First-principles data

At the PET-OMat-S (machine-learned potential) level, rhombohedral Ca2BiS (R-3m) shows a compression modulus of 42 GPa.

At the MACE-MPA-0 (machine-learned potential) level, orthorhombic VCr7Fe (Fmm2) shows a compression modulus of 220 GPa.

At the PET-OMAD-S (machine-learned potential) level, rhombohedral Pd3Te4 (R-3m) shows a compression modulus of 68 GPa.

At the PBEsol level, hexagonal Ca2Au3Bi (P6/mmm) shows a compression modulus of 51 GPa.

According to PBEsol, trigonal Ag5Cu (P-3m1) has a compression modulus of 124 GPa.

At the MACE-MPA-0 (machine-learned potential) level, hexagonal DyY3Ni2Ge6 (P6/mmm) shows a compression modulus of 93 GPa.

At the PBEsol level, monoclinic Cd2Ge2PAs3 (C2) shows a compression modulus of 64 GPa.

At the PET-MAD-S 1.6 (machine-learned potential) level, cubic Y6PbGeC2 (Fm-3m) shows a compression modulus of 82 GPa.

According to PET-OMAD-S (machine-learned potential), Mg2PdSn2 (I41/amd) has a compression modulus of 63 GPa.

At the PBEsol level, hexagonal Y3IrAu2In3 (P-62m) shows a compression modulus of 103 GPa.

According to PBEsol, rhombohedral LiMnCl3 (R-3) has a compression modulus of 35 GPa.

At the r²SCAN level, A15 Mo3Si shows a compression modulus of 265 GPa.

At the r²SCAN level, monoclinic PdPt5B4 (C2) shows a compression modulus of 242 GPa.

According to PET-OMat-S (machine-learned potential), trigonal LaScCuNi3 (P3m1) has a compression modulus of 90 GPa.

According to EAM (force field), CoNiCuAl2 (P3m1) has a compression modulus of 104 GPa.

At the PET-OMat-S (machine-learned potential) level, hexagonal Hf6CuAs2 (P-62m) shows a compression modulus of 131 GPa.

At the r²SCAN level, monoclinic Rb2KAg3C6 (C2/m) shows a compression modulus of 30 GPa.

At the MACE-MPA-0+D3(BJ) (machine-learned potential) level, orthorhombic K2SiAsP (Ima2) shows a compression modulus of 32 GPa.

At the PBEsol level, YAgIn5 (P4/mmm) shows a compression modulus of 62 GPa.

At the HSE06 level, orthorhombic Ta2ReMn (Pmma) shows a compression modulus of 277 GPa.

According to PBEsol, tetragonal Mg3BN3 (P4/mmm) has a compression modulus of 119 GPa.

According to PET-MAD-S 1.6 (machine-learned potential), In3GaTe4 (R-3m) has a compression modulus of 39 GPa.

At the MACE-MPA-0 (machine-learned potential) level, monoclinic GdBiO3 (Cm) shows a compression modulus of 62 GPa.

According to MACE-MPA-0 (machine-learned potential), hexagonal HfZrB4 (P6/mmm) has a compression modulus of 246 GPa.